Calculated properties

formula & symmetry & case & theory & remark & result \\
\hline
dissociation of adsorbed N2H4 into 2 adsorbed NH2 on Rh(211) at an acac precoverage of 1.7 nm⁻² & - & 1.78 nm² cell, acac: acetylacetonate & harmonic transition-state theory on r2SCAN+rVV10//rev-vdW-DF2 & the same calculation in rev-vdW-DF2 missed its lab check on clean surfaces' barriers; any barrier to entering the layer is left out; the slab's lower magnetic state isn't used & common logarithm of the reaction probability per surface collision from the gas phase at 300 °C, layer blocking not included 0.0 \\
CpRu(CO)2(C2H5)(ads) → CpRu(CO)2(CHCH3)(ads) + H(ads) on Ru(10-15) at a C2H5 precoverage of 4.1 nm⁻² & - & 1.69 nm² cell & RPBE//rev-vdW-DF2 & the reactant is unbound in this method, so this means little & reaction barrier measured from the adsorbed reactant 0.10 eV \\
OZn & - & Sn_{Zn}, net spin 0 μB at charge +2 and 1 μB at charge +1 & HISS & from an extrapolated curve; such barriers missed their lab check, and real ones can be far lower & ΔE_b for electron capture, q = +2 (classical, from potential energy curves along the configuration coordinate) 0.01 eV; electron capture barrier from Marcus theory (initial charge state +2) 0.02 eV \\
V2N & P-31m & Pd on N's site, the lowest of the inequivalent sites, rich limits set by the pure elements or spontaneous vacancies, ignoring other compounds & RPBE on r2SCAN geometries & not checked against measurements & defect formation energy of dissolved Pd, V-rich chemical potentials, bulk Pd reference 3.62 eV; defect formation energy of dissolved Pd, N-rich chemical potentials, bulk Pd reference 6.16 eV \\
hexagonal BN & - & Si_{B}-V_{N} associate, at the measured lattice, charge -1, spin 1/2, about C2 symmetry, nucleus: N with 3 B at 1.40 to 1.44 Å, 2.76 Å from the atom with the most spin, mean of 2 alike & r2SCAN on HSE06 geometries & in a test radical the isotropic part was over 25% off the all-electron value & ¹⁴N isotropic hyperfine coupling constant 4.53 MHz; ¹⁴N anisotropic hyperfine constant b (A∥ = a + 2b) 1.50 MHz \\
interstitial H in amorphous In-Ga oxide (In:Ga = 2:1) & - & 180-atom sample no. 6 & r2SCAN + transition-state theory & a learned potential made the glass; the activation energy is too high, to judge by measurements & Arrhenius pre-exponential of the diffusivity as log10(D_0 in cm²/s), q = +1, T = 100–400 °C -0.8 \\
α-Al2O3 & R-3c & Te_{O}, net spin 0 μB at charge +4 and 1 μB at charge +3 & r2SCAN & it has rearranged away from the named sites; one charge is never the lowest (negative U); an unsure charge correction; such barriers missed their lab check, and real ones can be far lower & electron capture barrier from Marcus theory (initial charge state +4) 1.56 eV; classical hole capture barrier at charge +3 from the configuration coordinate diagram 0.25 eV; activation barrier for capture of a hole at charge +3, Marcus model 0.18 eV \\
Al adatom (on Se face) on free-standing Janus 2H-MoSSe monolayer & - & - & r2SCAN+rVV10 & the carrier is lower when delocalised; such values missed their lab check & acceptor level (0/-) above E_v 2.04 eV; acceptor level (0/-) below E_c -0.37 eV; Fermi-level position of the 0/-1 charge-state transition, with the vacuum level as zero -3.84 eV \\
AlH3(N(CH3)3) adsorbed on Al/Cu-terminated θ-CuAl2(101) & - & - & rev-vdW-DF2 & this method missed its lab check on binding energies; a bond is so stretched that an adsorbate may be little more than its pieces & harmonic-oscillator adsorption free energy at 10 Pa, 200 °C 0.13 eV; harmonic-oscillator adsorption free energy at 10 Pa, 300 °C 0.40 eV; harmonic-oscillator adsorption free energy at 10 Pa, 400 °C 0.66 eV \\
amorphous Ga-Zn mixed oxide with a molar Ga-to-Zn ratio of 1:5 & - & Ga atom (bonded to 4 O; 3.69 Å from the defect) at an O vacancy holding two H (charge 0; as two H on metals; the missing O was bonded to 1 Ga and 3 Zn; nearest metals Zn at 1.6 Å, Ga at 2.0 Å, Zn at 2.2 Å, Zn at 2.3 Å and Ga at 3.3 Å) & LAK on r2SCAN geometries & such values missed their lab check; a learned potential made the glass & ⁷¹Ga C_Q 16.3 MHz \\
magnesium and tantalum co-doped tetragonal-phase ZrO2 (P42/nmc), at 3.12% and 6.25% of cation sites, respectively & - & stress-free, one quasi-random Zr29Ta2MgO64 cell & HSE06 on r2SCAN+rVV10 geometries & not checked against measurements & ΔE_HOMO relative to the polar Pca2_1 phase, aligned at the anions -0.18 eV; ΔE_C relative to the polar Pca21 phase (aligned at the anions) 0.14 eV \\
GaInO4Zn & P2/m & Li_{Zn}-Li_{Zn} associate, Ga and Zn ordered in rows, charge -1, spin 1/2, about Cs symmetry, nucleus: O with 1 Li at 1.95 Å and 3 In at 2.12 to 2.14 Å, 2.87 Å from the atom with the most spin, mean of 2 alike & DD-PBE0 on HSE06 geometries & - & isotropic hyperfine interaction with the oxygen-17 nucleus -4.54 MHz; axial component of the ¹⁷O hyperfine tensor, (A∥ − A_iso)/2 -4.00 MHz; e²qQ/h for ¹⁷O 2.84 MHz; net spin within the atom's Voronoi cell 0.021 electrons \\
a 3-atom Sb cluster on bare Ge(100), with buckled dimers (p(2×2)) & - & lowest form found, unreacted with the surface & r2SCAN+rVV10 & this method missed its lab check & average energy per atom needed to remove all atoms of the cluster from the surface to vacuum as free atoms 3.04 eV \\
amorphous In-Ga mixed oxide with a molar In-to-Ga ratio of 1:5 & - & O atom (bonded to 2 Ga; 1.78 Å from the defect) at interstitial H (charge +1; as a hydroxyl; nearest metals Ga at 2.5 Å, Ga at 2.6 Å, In at 2.8 Å, Ga at 2.8 Å and In at 2.9 Å) & r2SCAN & not checked against measurements; a learned potential made the glass; without the cell's charged background, about 0.2 eV higher per unit of positive charge; with the core hole its sign may differ & initial-state O 1s core-level shift (CLS) from the mean O binding energy in the defect-free film -0.55 eV; O 1s binding energy shift in the initial-state approximation, relative to the same atom without the defect 0.26 eV \\
zinc-blende AlP & F-43m & Au_{Al} & HSE06 & - & emission FWHM at 300 K for electron capture in charge state 0 0.28 eV \\
monoclinic As2Se3 & P21/c & Pd on As's site, on the 4e site with 3 Se neighbours at a mean 2.42 Å & G0W0 from r2SCAN + r2SCAN+rVV10 relaxation energies & less sure for a partly filled d or f shell; not converged with the cell's size; not checked against measurements & donor level (+/0) above E_v 0.44 eV; acceptor level (0/-) above E_v 1.16 eV; transition level (-/3-) above E_v 1.85 eV \\
TeZn & - & Ga_{Zn}, charge +1, no free-carrier scattering, 1e20 defects/cm³ & HSE06 (partly with r2SCAN force constants) + T-matrix and Boltzmann transport & the same calculation in r2SCAN missed its lab check on dopants that give free carriers & lattice thermal conductivity κ_L at 300 K in the mass-only approximation for defect scattering 17.9 W/m-K \\
niobium-doped Ga2O3 in the α (R-3c) phase (Nb on 6.25% of Ga sites, 2.6×10²¹ Nb atoms per cm³) & - & periodic array of neutral dopants, at the undoped r2SCAN lattice, no spin-orbit coupling & TASK on r2SCAN geometries & not checked against measurements & calculated band center of the majority-spin Nb d states within the gap relative to E_VBM 4.50 eV; calculated lower band edge of the majority-channel Nb d gap level with respect to the VBM 4.47 eV; calculated top of the spin-majority Nb d states within the gap relative to the valence band maximum 4.54 eV; occupation of the majority-spin Nb d level in the band gap 100 %; Nb character of the majority spin in-gap Nb d level 80 % \\
clean (10-10) surface of AlN & - & surface Al atom (bonded to 3 N, and to N of the adsorbate; level with the adsorbate-free surface's top heavy atom) beside reacted SiH3(NiPr2) (split into C6H16NSi (on Al and N) and H (on Al)), coverage 1.08 per nm² & r2SCAN ΔSCF on r2SCAN+rVV10 geometries & its lab check passed, but had no case like this; its calibration, in a metal, may not carry over; other products may be lower & Al 2p3/2 core-level binding energy (CLBE, from the surface's pre-adsorption vacuum level, aligned to one measured peak) 77.89 eV \\
α-cristobalite SiO2(101) with 4.9 single silanols per nm² & - & band of the antisymmetric C-H stretch of CH3 bonded to Si (6 modes per cell) at the reacting site before the step O-SiMe3* + AlMe2(OiPr) → O-AlMe(OiPr)* + SiMe4 (earlier: SiMe3(NMe2) binds at O-H and loses NMe2 as HNMe2), 1.6 nm² cell & rev-vdW-DF2 & not checked against measurements & I_IR per cell (E ⊥ surface) 14 km/mol \\
amorphous In-Zn mixed oxide with a molar In-to-Zn ratio of 1:5 & - & Zn atom (bonded to 4 O; 3.90 Å from the defect) at an O vacancy holding one H (charge -1; as H on metal; the missing O was bonded to 1 In and 3 Zn; nearest metals Zn at 1.6 Å, Zn at 1.9 Å, In at 2.1 Å, Zn at 2.5 Å and Zn at 3.1 Å) & r2SCAN & not checked against measurements; a learned potential made the glass; it may ionize in a larger cell; metals trap two of the electrons, and in HSE06 such forms are almost never as stable as charge +1; without the cell's charged background, about 0.2 eV higher per unit of positive charge; with the core hole its sign may differ & initial-state Zn 1s core-level shift (CLS) from the mean Zn binding energy in the defect-free film 0.22 eV; Zn 1s binding energy shift in the initial-state approximation, relative to the same atom without the defect -0.10 eV \\
monoclinic gallium oxide & - & technetium substitutional on gallium, charge +1, spin 3/2, on the Ga site with 6 O at a mean 2.00 Å, about Cs symmetry, nucleus: O with 2 Ga at 1.86 to 1.99 Å and 1 Tc at 1.97 Å, 1.97 Å from the atom with the most spin, mean of 2 alike & PBEsol on HSE06 geometries & - & isotropic hyperfine interaction with the oxygen-17 nucleus -1.24 MHz; axial component of the ¹⁷O hyperfine tensor, (A∥ − A_iso)/2 -3.92 MHz; e²qQ/h for ¹⁷O 4.59 MHz; net spin within the atom's Voronoi cell 0.130 electrons \\
gaseous SiMe3(iPr) & - & name: isopropyltrimethylsilane & G0W0@ωB97X-D3(BJ)//ωB97X-D3(BJ) & - & binding energy of occupied level 1, counted from the highest, with levels of like energy grouped 9.9 eV; binding energy of occupied level 2, counted from the highest, with levels of like energy grouped 10.8 eV; binding energy of occupied level 3, counted from the highest, with levels of like energy grouped 12.1 eV; binding energy of occupied level 4, counted from the highest, with levels of like energy grouped 12.1 eV; binding energy of occupied level 5, counted from the highest, with levels of like energy grouped 13.5 eV; binding energy of occupied level 6, counted from the highest, with levels of like energy grouped 13.9 eV \\
ZrO2 in the monoclinic P21/c phase, Sc substituting on 3.12% of cation sites and H on 1.56% of anion sites & - & stress-free, one quasi-random Zr31ScO63H cell & r2SCAN+rVV10 & - & average Z*_Born(Sc) 3.93 e; average Z*_Born(Zr) 5.28 e; average Z*_Born(O) -2.65 e; average Z*_Born(H) -0.91 e \\
OH⁻-mediated Sn–O bond scission in the SnO2 model cluster Sn(OH)2F-OSn(OH)3 in water & - & 3 further explicit waters, etchant at 1 mol/L, hydrolysis & ωB97M-V/SMD//B3LYP-D4 & this method missed its lab check; the metal has fewer neighbors than in many solids, so may react far more easily than its film; the metal may hold too few waters; ωB97M-V's barriers on metals are below measured ones; forms with a further bridge, which can be much lower, were left out & Gibbs energy of activation at 25 °C taken as the largest increase from the reactants or any preceding minimum 47.5 kJ mol⁻¹; lg(k/s⁻¹) per bond from Eyring theory at 25 °C and c(etchant) = 1 mol/L 4.5 \\
TaN & P-6m2 & P trapped at a vacancy of N, P next to 6 Ta and 8 N, including the vacancy's formation, P taken from P2 gas, removed N referred to the pure element & RPBE on rescaled r2SCAN geometries & not checked against measurements & solution energy without ZPE correction 1.91 eV; impurity solution energy after r2SCAN zero-point correction 1.98 eV \\
wurtzite BeO & P63mc & P on O's site, neutral, 1 unpaired electron & HSE06 (partly with r2SCAN force constants) + T-matrix & not checked against measurements; leaves out scattering by the defect's spin or reorientation; the change in the bonds probably reaches beyond the atoms calculated; from a small supercell, whose images affect the defect strongly & lowest resonant phonon-scattering frequency, sharp or broad, from the scattering phase shifts 5.5 THz \\
hydrogen in-diffusion at Pd(111) & - & the most weakly bound atom of an adsorbed layer of 15.1 H atoms/nm² (9 per cell), with the others left on the surface, from its most stable site up to 2.15 Å deep to that 2.15 to 4.3 Å deep & r2SCAN+rVV10 on rescaled rev-vdW-DF2 geometries & not checked against measurements & overall electronic energy barrier (w/o ZPVE) 0.16 eV \\
Mo(110) surface with a 1/2 ML (2×1) oxygen overlayer in threefold sites & - & C atom (bonded to 3 H and C; C-C 1.51 Å) of intact adsorbed Hf(NEtMe)4, coverage 0.55 per nm² & PBEsol ΔSCF on r2SCAN+rVV10 geometries & not checked against measurements; at best metastable, as a reacted form is lower & core-level C 1s binding-energy shift (relative to C bonded to 3 H and C in gaseous Hf(NEtMe)4, after adding the adsorbate-free surface's work function) -0.79 eV \\
a Ga vacancy near the interface of SiO2 on GaN(1-100) & - & 3.4 Å into the GaN from interface 2, at a site bonded to 4 N & HSE06 & one site in one model; a metastable level; a broken-symmetry spin state; this method missed its lab check & ε(+1/0) − E_VBM, GaN 0.75 eV; CTL (+1/0) depth below the GaN CBM 2.46 eV; (+1/0) charge transition level above the a-SiO2 VBM 2.02 eV; E_c − E(+1/0), amorphous SiO2 5.45 eV \\
Cl in place of W at the WSi2(110) (tetragonal) / TiN(111) (N-terminated) coincidence interface & - & substituting for W 0.4 Å from the interface plane, one solute atom per 0.71 nm², matched at 4:9 surface cells, rotated by 0.2°, TiN strained by 1.2% and 0.4% & r2SCAN & not checked against measurements; an idealized interface, with no sites tried inside the TiN & solute binding energy relative to a substitutional site in bulk WSi2, negative if bound -4.24 eV \\
surface reaction (CH3)3CNH2* → CH3C(CH2)(CH3)NH2* + H* on the (111) face of iridium at an initial methylcyclopentadienyl (MeCp) coverage of 1.9 nm⁻² & - & 1.61 nm² cell & optB88-vdW//rev-vdW-DF2 & the same calculation in rev-vdW-DF2 missed its lab check on clean surfaces' barriers & reaction barrier measured from the adsorbed reactant 1.01 eV \\